Simulation summary

r2SCAN meta-GGA run on Rh3NiAl6 (space group Amm2), at 4 GPa finished: electronic DOS in a window of about ±0.2 eV centered on the Fermi energy = 0.427 states/eV per atom
GGA-PBEsol run on NbIr2Co (space group Cmcm) finished: electronic DOS in a window of about ±0.2 eV centered on the Fermi energy = 0.543 states/eV per atom
r2SCAN meta-GGA run on monoclinic Zr₂CoNiSi₂ (space group C2/m, #12), ε = +1.5% along [100], all other strain components zero finished: electronic DOS in a window of about ±0.2 eV centered on the Fermi energy = 0.546 states/eV per atom, E_strain = 3.465 meV atom⁻¹, tension-positive uniaxial stress = 4.888 GPa
PBEsol+D3(BJ) run on delta-AuSn (space group P6₃/mmc, #194), (0001) in-plane biaxial strain of -1% finished: electronic DOS in a window of about ±0.2 eV centered on the Fermi energy = 0.327 states/eV per atom, mean Fermi speed = 11.47 10⁵ m/s, E_strain = 2.984 meV atom⁻¹, ⟨σ_∥⟩ (tension positive) = -1.807 GPa
SOGGA run on tetragonal CaAuIn₃ (space group I4mm, #107) finished: electronic DOS in a window of about ±0.2 eV centered on the Fermi energy = 0.310 states/eV per atom
r2SCAN+D3(BJ)-ATM run on cubic Hf₃Al (space group Pm-3n, #223) finished: electronic DOS in a window of about ±0.2 eV centered on the Fermi energy = 0.904 states/eV per atom
HSE12s run on monoclinic Hf₄Zr₄CN (space group C2/m, #12) finished: electronic DOS in a window of about ±0.2 eV centered on the Fermi energy = 0.625 states/eV per atom
rSCAN run on tetragonal CdCoO₂ (space group P4/mmm, #123) finished: electronic DOS in a window of about ±0.2 eV centered on the Fermi energy = 0.249 states/eV per atom, mean Fermi speed = 1.900 10⁵ m/s, spin polarization near E_F = -92.12 %, maximum site-projected spin moment = 2.680 Bohr magnetons
HSE06+D3(BJ) run on trigonal ZrTiSe₂Te₂ (space group P-3m1, #164) finished: electronic DOS in a window of about ±0.2 eV centered on the Fermi energy = 0.183 states/eV per atom
optB88-vdW run on tetragonal YLu₂Au₃ (space group P4/mmm, #123), constrained to the YSc₂Au₃ lattice finished: electronic DOS in a window of about ±0.2 eV centered on the Fermi energy = 0.504 states/eV per atom
GGA-PBEsol run on Pb2SnZnTe4 (space group P4/mmm), at 4 GPa finished: electronic DOS in a window of about ±0.2 eV centered on the Fermi energy = 0.222 states/eV per atom
r2SCAN meta-GGA run on cubic Zr₂Ru₆C (space group Fm-3m, #225) finished: electronic DOS in a window of about ±0.2 eV centered on the Fermi energy = 0.782 states/eV per atom
MGGAC run on orthorhombic NbPd₂ (space group Immm, #71), under uniaxial strain of +2% in the [100] direction finished: electronic DOS in a window of about ±0.2 eV centered on the Fermi energy = 0.592 states/eV per atom, mean Fermi speed = 5.350 10⁵ m/s
optB86b-vdW run on trigonal SrScAg₂Ga₂ (space group P-3m1, #164), under uniaxial strain of +0.75% in the [0001] direction finished: electronic DOS in a window of about ±0.2 eV centered on the Fermi energy = 0.536 states/eV per atom, E_strain = 0.208 meV atom⁻¹, tension-positive uniaxial stress = 0.604 GPa
PBEsol+SOC run on tetragonal CeIrAl₄Ga₂ (space group P4/mmm, #123) finished: electronic DOS in a window of about ±0.2 eV centered on the Fermi energy = 1.242 states/eV per atom
r2SCAN meta-GGA run on orthorhombic Co₂Ir₂NiAg (space group Amm2, #38) finished: electronic DOS in a window of about ±0.2 eV centered on the Fermi energy = 0.783 states/eV per atom, spin polarization near E_F = -22.77 %, maximum site-projected spin moment = 2.122 Bohr magnetons
rev-vdW-DF2 run on orthorhombic Ta₃W (space group Immm, #71) finished: electronic DOS in a window of about ±0.2 eV centered on the Fermi energy = 0.950 states/eV per atom, mean Fermi speed = 4.969 10⁵ m/s
GGA-PBEsol run on rhombohedral Ni₃Tl₂SeS (space group R3m, #160) finished: electronic DOS in a window of about ±0.2 eV centered on the Fermi energy = 0.666 states/eV per atom, polycrystalline shear modulus in the Voigt-Reuss-Hill approximation = 26.92 GPa, polycrystalline Young's modulus (Hill) = 71.94 GPa, C11 = 110.9 GPa, C12 = 67.95 GPa, C13 = 46.55 GPa
DFT-LDA run on rhombohedral Ta₂V₃W (space group R-3m, #166), (11-20) biaxial strain, ε_∥ = +2%, ε_⊥ = 0 (remark: doubtful: the average over energy may be far from the value at the Fermi level itself, and can even change the other way) finished: electronic DOS in a window of about ±0.2 eV centered on the Fermi energy = 0.580 states/eV per atom
optB88-vdW run on TiW2CrN2 (space group P4mm) finished: electronic DOS in a window of about ±0.2 eV centered on the Fermi energy = 0.339 states/eV per atom
HSE06 hybrid DFT run on Co5Ni3Pt2 (space group Amm2) (remark: doubtful: the cells may be in different spin or electronic states, so their differences needn't come from the stated change) finished: electronic DOS in a window of about ±0.2 eV centered on the Fermi energy = 0.319 states/eV per atom, spin polarization near E_F = -31.76 %, maximum site-projected spin moment = 2.242 Bohr magnetons
WC run on L12 PdCu3 (space group Pm-3m), -2% uniaxial strain along [111] finished: electronic DOS in a window of about ±0.2 eV centered on the Fermi energy = 0.362 states/eV per atom, mean Fermi speed = 6.973 10⁵ m/s, E_strain = 3.414 meV atom⁻¹, tension-positive uniaxial stress = -4.492 GPa
r2SCAN meta-GGA run on Nb2Ga (space group I4/mmm) finished: electronic DOS in a window of about ±0.2 eV centered on the Fermi energy = 0.925 states/eV per atom, mean Fermi speed = 2.768 10⁵ m/s, polycrystalline shear modulus in the Voigt-Reuss-Hill approximation = 66.61 GPa, polycrystalline Young's modulus (Hill) = 176.5 GPa, C11 = 242.2 GPa, C12 = 148.0 GPa
MS-B86bl run on hexagonal TiPtSn (space group P6₃/mmc, #194) finished: electronic DOS in a window of about ±0.2 eV centered on the Fermi energy = 0.773 states/eV per atom